According to DFT (r2SCAN), V₃Zn (Pm3̄n, no. 223) has a volumetric mass density of 6.54 g/cm^3, a formation energy ΔEcp relative to the most competing phases of 25 meV/atom and a DOS at EF of 1.12 per eV per atom. According to DFT (r2SCAN), CsCl-type Mg₀.₅Hg₀.₅ has a volumetric mass density of 9.09 g/cm^3, a formation energy ΔEcp relative to the most competing phases of -28 meV/atom, an E_coh of 1.31 eV atom⁻¹ and a DOS at EF of 0.31 per eV per atom. According to r²SCAN+rVV10, kesterite Cu₂ZnSiTe₄ has a volumetric mass density of 5.80 g/cm^3, a formation energy ΔEcp relative to the most competing phases of 8 meV/atom and an E_coh of 3.31 eV atom⁻¹. When Cu2ZnSiTe4 (stannite, I-42m) is measured, the density is 5.77 g/cm³ (300 K, X-ray). According to DFT (r2SCAN), BaCuGa (P6₃/mmc, no. 194) has a volumetric mass density of 5.60 g/cm^3, a formation energy ΔEcp relative to the most competing phases of 113 meV/atom, an E_coh of 3.15 eV atom⁻¹ and a DOS at EF of 0.79 per eV per atom. According to DFT (r2SCAN), Nb₂MoB₂ (P4/mbm, no. 127) has a volumetric mass density of 8.25 g/cm^3, a formation energy ΔEcp relative to the most competing phases of -39 meV/atom, an E_coh of 6.89 eV atom⁻¹ and a DOS at EF of 0.26 per eV per atom. According to DFT (r2SCAN), LiVN2 (Pna21) has a volumetric mass density of 3.19 g/cm^3, a formation energy ΔEcp relative to the most competing phases of -1 meV/atom and an E_coh of 4.97 eV atom⁻¹. According to r²SCAN+U, SrCaNi(PO₄)₂ (P1̄, no. 2) has a volumetric mass density of 3.86 g/cm^3 and a formation energy ΔEcp relative to the most competing phases of 22 meV/atom. At the r²SCAN+rVV10 level, BaGeTeO₆ (P6̄c2, no. 188) shows a volumetric mass density of 5.52 g/cm^3, a formation energy ΔEcp relative to the most competing phases of -57 meV/atom and an E_coh of 4.89 eV atom⁻¹. At the DFT (r2SCAN) level, Gd₃Ni₇B₂ (P6₃/mmc, no. 194) shows a volumetric mass density of 9.44 g/cm^3, a formation energy ΔEcp relative to the most competing phases of -14 meV/atom, an E_coh of 5.19 eV atom⁻¹ and a DOS at EF of 0.42 per eV per atom. According to r²SCAN+rVV10, BaZr₄Te₈ (P3̄m1, no. 164) has a volumetric mass density of 5.32 g/cm^3, a formation energy ΔEcp relative to the most competing phases of 48 meV/atom, an E_coh of 4.74 eV atom⁻¹ and a DOS at EF of 0.41 per eV per atom. At the DFT (r2SCAN) level, Ti₂V₃C₄ (C2/m, no. 12) shows a volumetric mass density of 5.29 g/cm^3, a formation energy ΔEcp relative to the most competing phases of 7 meV/atom and an E_coh of 6.76 eV atom⁻¹. According to r²SCAN+rVV10, VS₂I₂ (P1̄, no. 2) has a volumetric mass density of 4.44 g/cm^3, a formation energy ΔEcp relative to the most competing phases of 44 meV/atom and an E_coh of 3.40 eV atom⁻¹. At the DFT (r2SCAN) level, HoCo₄Ni (P6̄m2, no. 187) shows a volumetric mass density of 9.40 g/cm^3, a formation energy ΔEcp relative to the most competing phases of 49 meV/atom and a DOS at EF of 0.62 per eV per atom. At the DFT (r2SCAN) level, CaGaGe (P6₃/mmc, no. 194) shows a volumetric mass density of 4.56 g/cm^3, a formation energy ΔEcp relative to the most competing phases of -23 meV/atom, an E_coh of 3.56 eV atom⁻¹ and a DOS at EF of 0.24 per eV per atom. According to DFT (r2SCAN), IrCu (P4/nmm, no. 129) has a volumetric mass density of 16.38 g/cm^3, a formation energy ΔEcp relative to the most competing phases of 56 meV/atom, an E_coh of 5.45 eV atom⁻¹ and a DOS at EF of 0.65 per eV per atom. According to r²SCAN+rVV10, ordered BeTe₀.₅S₀.₅ (I4̄2d, no. 122) has a volumetric mass density of 4.07 g/cm^3, a formation energy ΔEcp relative to the most competing phases of 70 meV/atom and an E_coh of 4.11 eV atom⁻¹. At the DFT (r2SCAN) level, Li₂Cu₇Zn₃ (Fmmm, no. 69) shows a volumetric mass density of 7.52 g/cm^3, a formation energy ΔEcp relative to the most competing phases of 14 meV/atom, an E_coh of 2.99 eV atom⁻¹ and a DOS at EF of 0.27 per eV per atom. According to rev-vdW-DF2, CdSbAs (R3m, no. 160) has a volumetric mass density of 6.73 g/cm^3, a formation energy ΔEcp relative to the most competing phases of 143 meV/atom and a DOS at EF of 0.44 per eV per atom. At the DFT (r2SCAN) level, rutile vanadium dioxide shows a volumetric mass density of 4.72 g/cm^3, a formation energy ΔEcp relative to the most competing phases of 14 meV/atom, an E_coh of 6.08 eV atom⁻¹ and a DOS at EF of 0.43 per eV per atom. In experiments on VO2 (P42/mnm), the density is 4.65 g/cm³ (tetragonal, theoretical density). In experiments on VO2 (P21/c), the cohesive energy is 5.96 eV per atom (heats of formation). According to DFT (r2SCAN), NaCl-type thorium monocarbide has a volumetric mass density of 10.51 g/cm^3, an E_coh of 7.19 eV atom⁻¹ and a DOS at EF of 0.395 per eV per atom. In the lab, ThC (Fm-3m) shows a density of 10.67 g/cm³ (NaCl type, x-ray) and a cohesive energy of 1435 kJ/mol (heats of formation). At the DFT (r2SCAN) level, Ca₂Pd₂Ge (Fdd2, no. 43) shows a volumetric mass density of 5.68 g/cm^3, a formation energy ΔEcp relative to the most competing phases of -17 meV/atom, an E_coh of 4.07 eV atom⁻¹ and a DOS at EF of 0.22 per eV per atom. At the r²SCAN+U level, NaCrW₂O₈ (P2/c, no. 13) shows a volumetric mass density of 6.81 g/cm^3 and a formation energy ΔEcp relative to the most competing phases of -8 meV/atom. At the rev-vdW-DF2 level, nitrosyl fluoride (P2₁2₁2₁, no. 19) shows a volumetric mass density of 1.82 g/cm^3 and a formation energy ΔEcp relative to the most competing phases of -29 meV/atom. Experiment gives NOF (solid) a density of 1.719 g/cm³. At the r²SCAN+rVV10 level, indium arsenide shows a volumetric mass density of 5.60 g/cm^3, a formation energy ΔEcp relative to the most competing phases of -274 meV/atom and an E_coh of 3.21 eV atom⁻¹. As measured, it has a density of 5.67 g/cm³ (zincblende, 300 K) and a cohesive energy of 139.8 kcal/mol (sphalerite, heat of atomization from formation and evaporation heats). According to r²SCAN+rVV10, ZrGeTe₃ (Pnma, no. 62) has a volumetric mass density of 5.71 g/cm^3, a formation energy ΔEcp relative to the most competing phases of 57 meV/atom and an E_coh of 4.13 eV atom⁻¹. At the DFT (r2SCAN) level, Cu₂GaAlO₄ (P3̄m1, no. 164) shows a volumetric mass density of 5.74 g/cm^3, a formation energy ΔEcp relative to the most competing phases of 11 meV/atom and an E_coh of 5.07 eV atom⁻¹. At the DFT (r2SCAN) level, Th2S3-type titanium(III) oxide shows a volumetric mass density of 5.30 g/cm^3, a formation energy ΔEcp relative to the most competing phases of -20 meV/atom and an E_coh of 6.74 eV atom⁻¹. In the lab, Ti2O3 (R-3c) shows a density of 4.56 g/cm³ and a cohesive energy of 6.641 eV per atom (heats of formation). At the r²SCAN+rVV10 level, Y₅Bi₄Te (I4/m, no. 87) shows a volumetric mass density of 7.61 g/cm^3, a formation energy ΔEcp relative to the most competing phases of 1 meV/atom, an E_coh of 4.69 eV atom⁻¹ and a DOS at EF of 0.23 per eV per atom. At the DFT (r2SCAN) level, Sr₂Cu₂NpS₅ (C2/m, no. 12) shows a volumetric mass density of 5.35 g/cm^3, a formation energy ΔEcp relative to the most competing phases of -54 meV/atom and an E_coh of 4.74 eV atom⁻¹. At the r²SCAN+rVV10 level, Ca₂BiScO₆ (P2₁/c, no. 14) shows a volumetric mass density of 5.61 g/cm^3, a formation energy ΔEcp relative to the most competing phases of -29 meV/atom and an E_coh of 5.58 eV atom⁻¹. At the DFT (PBEsol) level, Sc₂ZrN₃ (Immm, no. 71) shows a volumetric mass density of 5.45 g/cm^3, a formation energy ΔEcp relative to the most competing phases of -2 meV/atom and a DOS at EF of 0.19 per eV per atom. At the r²SCAN+rVV10 level, CdGaPS (R3m) shows a volumetric mass density of 4.57 g/cm^3, a formation energy ΔEcp relative to the most competing phases of 36 meV/atom and an E_coh of 3.36 eV atom⁻¹.